Calculated properties

| crystal | space group | system | functional | remark | result |
|---|---|---|---|---|---|
| MgZnO2 (Pmc21) with Ce on 12.5% of the Mg sites (2.6×10²¹ cm⁻³) | - | ordered alloy, periodic array of neutral dopants, at the undoped r2SCAN lattice, no spin-orbit coupling | LAK on r2SCAN geometries | the same calculation in HSE06 missed its lab check | calculated bandgap shift upon doping, measured between the host-like band edges 0.128 eV |
| reaction SiF3-OTi(OH)3 + OH⁻ (aqueous Si–O cleavage, Ti silicate cluster model) | - | 3 further explicit waters, etchant at 1 mol/L, an alternative to the lowest path found, associative path | LC-ωPBE-D3(BJ)/SMD//B3LYP-D4 | this method missed its lab check; the metal has fewer neighbors than in many solids, so may react far more easily than its film; the metal may hold too few waters; forms with a further bridge, which can be much lower, were left out | activation free energy at 25 °C (largest rise from the reactants or any earlier minimum) 49.0 kJ/mol |
| rock salt magnesia | - | substitutional B on the Mg site, charge +1, C3v symmetry, local vibrational mode: the 2nd highest of 3, mostly of atoms other than the defect's B | r²SCAN | its lab check passed, but had no case like this | wave number within the harmonic approximation 857 cm⁻¹; mode wavenumber in the harmonic approximation (defect B as B-10 rather than B-11) 859 cm⁻¹ |
| a 3-atom Rh cluster on hydroxylated monoclinic HfO2(-111), with 2.3 terminal OH and 2.3 bridging OH per nm² | - | - | r2SCAN+rVV10 | this method missed its lab check; reactions weren't searched for, so a lower one may exist | energy of the configuration with broken surface bonds relative to the lowest-energy intact one -0.31 eV |
| single Ge adatom on monolayer MoSe2 | - | - | r2SCAN+rVV10 | this method missed its lab check on barriers; functionals disagree on its spin | activation energy for adatom hopping along the easiest direction 0.214 eV |
| AlN(10-10) with one OH on each surface Al atom and one H on each surface N atom | - | Cl atom (bonded to B; accepting an H bond from O; one of 3 alike) of intact adsorbed BCl3, coverage 1.08 per nm² | PBEsol ΔSCF on r2SCAN+rVV10 geometries | its lab check passed, but had no case like this; the surface is metastable, as it has a lower form; a bond of the surface opens | BE(Cl 2p3/2) relative to E_vac of the surface prior to adsorption (single-line experimental calibration) 203.37 eV |
| a-InGaZnO4 (cooling rate 270 K/ps) | - | O atom (bonded to 1 In, 2 Ga and 1 Zn; to 2 In and 1 Ga without the defect; 2.57 Å from the defect) at an O vacancy with one H 3.6 Å away (charge -1; as H on metal; the missing O was bonded to 2 In and 1 Ga; the metals nearest to the vacant site are Zn at 1.5 Å, In at 1.9 Å, Zn at 2.1 Å, Zn at 2.6 Å and Ga at 3.0 Å) | HSE06 on r2SCAN geometries | such values missed their lab check; a learned potential made the glass; metals trap two of the electrons, and in HSE06 such forms are almost never as stable as charge +1; includes a lasting rearrangement of the glass | C_Q(¹⁷O) -1.87 MHz |
| Si(CH3)(NH2)3 + NH3 → Si(NH2)4 + CH4 protolysis transition state in the gas phase | - | singlet path | ωB97X-D3(BJ) | - | interatomic distance R(Si-C) of the cleaving bond 2.45 Å; order of the breaking silicon-carbon bond from Mayer analysis 0.51; interatomic distance R(H-N) of the cleaving bond 1.16 Å; order of the breaking hydrogen-nitrogen bond from Mayer analysis 0.59; Si···N separation in the nascent bond 1.87 Å; Si–N Mayer bond order (forming bond) 0.70 |
| V solute at the (11-22)[1-100] symmetrical tilt grain boundary in hcp Ru | - | one solute atom per 0.95 nm² | r²SCAN | only its sign was checked against measurements; the host has moments that may be an artifact | effect of solute on work of separation, per solute atom, Rice-Wang (positive = cohesion-enhancing, negative = embrittling), ground-state solute site on either fracture surface -0.33 eV; ΔW_sep (solute at its lowest-energy fracture-surface site) -0.06 J/m2 |
| a-InGaZnO (In:Ga:Zn = 4:2:3) | - | O atom (bonded to 1 In and 3 Zn; 3.17 Å from the defect) at an O vacancy (charge 0; the missing O was bonded to 1 In, 1 Ga and 1 Zn; nearest metals Ga at 1.7 Å, Zn at 1.9 Å, In at 2.4 Å, Zn at 3.0 Å and Zn at 3.5 Å) | r²SCAN | such values missed their lab check; a learned potential made the glass | C_Q(¹⁷O) -1.63 MHz; η (EFG) 0.38 |
| hydroxylated anatase TiO2(001), with 4.7 terminal OH per nm² | - | surface Ti atom (bonded to 5 O, and to O of the adsorbate; 1.6 Å below the adsorbate-free surface's top heavy atom) beside intact adsorbed BuOH, coverage 0.78 per nm² | PBEsol ΔSCF on r2SCAN+rVV10 geometries | the real surface's full reconstruction is left out; its calibration, in a metal, may not carry over; less sure for a transition metal in a compound | BE(Ti 2p3/2) relative to E_vac of the surface prior to adsorption (single-line experimental calibration) 463.08 eV |
| ZrSiO4 | I41/amd | La on Zr's site next to N on O's site, charge 0, spin 1, about Cs symmetry, nucleus: O with 1 Si at 1.63 Å and 2 Zr at 2.15 to 2.30 Å, 2.59 Å from the atom with the most spin, mean of 2 alike | DD-PBE0 on HSE06 geometries | the ground state is unsure | ¹⁷O isotropic hyperfine coupling constant -8.67 MHz; ¹⁷O anisotropic HFCC A_aniso (A∥ = A_iso + 2A_aniso) -5.96 MHz; ¹⁷O NQCC -2.42 MHz; ∫(ρ↑ − ρ↓) dV over the atom's Voronoi cell 0.064 electrons |
| SiH3SiHSiH3 adsorbed on Si-terminated IrSi(011) (axes b < a < c) precovered with 4.4 PF3 per nm² | - | 1.57 nm² cell | rev-vdW-DF2 | an adsorbate has partly split | d(Si_ads–Ir_surf), shortest 2.38 Å; shortest Si(adsorbate)–Si(surface) bond length 2.51 Å; d(H_ads–Si_surf), shortest 1.70 Å; r_max(Si–H), adsorbate-internal bonds 1.63 Å; maximum Si-Si bond length within the adsorbate 2.75 Å |
| Sn substituting for Ga near the a-Al2O3/a-InGa3Zn2O8 interface | - | 0.7 Å into the amorphous InGa3Zn2O8 from interface 1, at a site bonded to 4 O | TASK | one site in one model; a metastable level in HSE06; the glass itself may hold the carrier; includes a wider rearrangement of the stack; not converged with the cell's size; the same calculation in HSE06 missed its lab check | trap energy ET − EV for the 0/-1 transition, with respect to the a-InGa3Zn2O8 valence band 1.88 eV |
| an O vacancy near the interface of amorphous Y2O3 on amorphous SiO2 | - | 1.3 Å into the amorphous Y2O3 from interface 1, total charge 0, reaction: among the atoms of the O vacancy + H2, a step that breaks Y-O, Y-H, Y-O and Y-H and forms Y-H, Y-O, Y-H and Y-H | HISS + transition-state theory with a kT/h prefactor | one path at one site in one model; a more direct path may be much lower; an end point may not be fully relaxed; more than one step, with one saddle converged; the path dips below its end; not checked against measurements | log10 kr (s⁻¹, ZPE-corrected, T = 125 °C) -3.5; log10 kr (s⁻¹, ZPE-corrected, T = 400 °C) 3.4 |
| γ-InSe (R3m) doped with P on 3.12% of the Se sites (5.3×10²⁰ cm⁻³) | - | bulk layered crystal, periodic array of neutral dopants, site beside 3 In (in its layer's lower half, along z), at the undoped r2SCAN+rVV10 lattice, site symmetry 3m, no spin-orbit coupling | HSE06 on r2SCAN+rVV10 geometries | not checked against measurements; another form is close in energy, and other methods may prefer it | E_VBM − EF (pristine host, rigid bands, equal hole concentration) 0.320 eV; Fermi-level DOS of the undoped crystal in the rigid-band approximation (RBA) at the same hole density p 2.8e+21 per eV per cm³ |